Computed values

## YIrBi (P31m), hafnium dopant on an yttrium site, 1 out of 9
DFT-PBEsol results
D(E) averaged from about 0.4 eV below to about 0.4 eV above EF: 0.454 states/eV per atom

## barium hexafluorosilicate (Fm-3m), (110) facet, slab thickness = 9.0 Å
DFT-PBEsol results
conduction band minimum below the vacuum level: 2.27 eV

## CaCuBi (F-43m)
DFT-PBEsol results
D(E) averaged from about 0.2 eV below to about 0.2 eV above EF: 0.075 states/eV per atom
Voigt–Reuss–Hill shear modulus: 34.16 GPa
isotropic Young's modulus in the Voigt–Reuss–Hill (VRH) scheme: 84.85 GPa
elastic modulus C11: 107.3 GPa
elastic modulus C12: 28.50 GPa
elastic modulus C44: 31.05 GPa

## SrMnTeO6 (P312), neutral interstitial krypton, 27-atom supercell
DFT-PBEsol results
total spin moment per cell: 9 Bohr magnetons
largest single-site spin moment (m_max): 2.514 Bohr magnetons

## Cs2PbCl2Br2 (I4/mmm), (100) facet, slab thickness = 5.6 Å
DFT (LDA) results
ionisation energy: 5.68 eV

## CaCuP2, (100) film, about 10 Å thick (on the ordered crystal's own axes), with La for the outermost Ca
DFT-HSE06 results
D(E) averaged from about 0.2 eV below to about 0.2 eV above EF: 0.261 states/eV per atom
spin polarisation near the Fermi level: 21.33 %
largest single-site spin moment (m_max): 0.052 Bohr magnetons

## MgCd5Te6 (P-4m2), Sb substituting for Te (site 1 of 3), 1 in 12
DFT-HSE06 results
remark: doubtful
total spin moment per cell: 1 Bohr magnetons
largest single-site spin moment (m_max): 0.368 Bohr magnetons

## PdCuZnAl (P4mm), indium dopant on a zinc site, 1 out of 8
r2SCAN+SOC results
D(E) averaged from about 0.4 eV below to about 0.4 eV above EF: 0.266 states/eV per atom

## SrRuOsO6 (P312)
DFT-HSE06 results
remark: doubtful
calculated max. energy gap near EF: 1.365 eV
calculated electronic gap between occupied and empty levels: 1.365 eV
largest single-site spin moment (m_max): 2.005 Bohr magnetons

## TaMn3 (P3m1), lead dopant on a tantalum site (next to 13 Mn and 3 Ta), 1 out of 9
PBEsol+DMFT results
remark: not the ground state
largest local d moment surviving at long times in the paramagnet: 2.664 Bohr magnetons
largest unscreened (instantaneous) d-shell local moment: 3.107 Bohr magnetons

## Mg3RhAg2 (P4/mmm)
DFT-r2SCAN results
calculated energy band gap: 0.00 eV

## NiPd2Si4 (C2/m)
DFT-PBEsol results
enthalpy of formation: -0.43 eV/atom

## pirquitasite (silver zinc tin sulfide) (I-4), lead dopant on a tin site, 1 out of 4
AM05 results
remark: doubtful: it includes the strain energy of another functional's geometry
energy of substitution: 1.01 eV

## Ba4SbTe2Cl (I4/mmm), (100) facet, slab thickness = 6.9 Å
DFT-PBEsol results
ionisation energy: 3.31 eV

## CaAl2O4 (P21/m), Ti substituting for Al (site 2 of 2), 1 in 16
HISS results
calculated electronic gap between occupied and empty levels: 4.319 eV
total spin moment per cell: 1 Bohr magnetons
largest single-site spin moment (m_max): 0.738 Bohr magnetons

## Sc5S7 (C2/m), neutral sulfur monovacancy (site 2 of 4), 36-atom supercell
DFT-PBEsol results
D(E) averaged from about 0.4 eV below to about 0.4 eV above EF: 0.332 states/eV per atom

## In2Al3N5 (C2), (100) facet, slab thickness = 14.6 Å
N12 results
conduction band minimum below the vacuum level: 3.17 eV

## AuCu3Zn4 (P4/mmm)
DFT-PBEsol results
D(E) averaged from about 0.4 eV below to about 0.4 eV above EF: 0.252 states/eV per atom

## Mg3ZrPt2 (Pmc21), neutral interstitial carbon, 24-atom supercell, referenced to the pure elements
DFT-PBEsol results
ΔEf: 0.96 eV

## Hf4PdCu (P4/mmm), neutral palladium monovacancy, 54-atom supercell
DFT-HSE06 results
D(E) averaged from about 0.4 eV below to about 0.4 eV above EF: 0.532 states/eV per atom

## BaLaNO (R3m)
DFT-HSE06 results
enthalpy of formation: -1.92 eV/atom

## Co5Se8 (I-4m2), neutral native selenium interstitial, 26-atom supercell
DFT-PBEsol results
remark: doubtful: the cell isn't fully relaxed
D(E) averaged from about 0.4 eV below to about 0.4 eV above EF: 0.590 states/eV per atom

## Cs2BaSn2S4 (C2/m)
DFT-HSE06 results
enthalpy of formation: -1.17 eV/atom

## Sr2NiCuAs2 (P-6m2), neutral interstitial carbon, 24-atom supercell, referenced to the pure elements
DFT (LDA) results
remark: doubtful: it includes the strain energy of another functional's geometry
ΔEf: 2.31 eV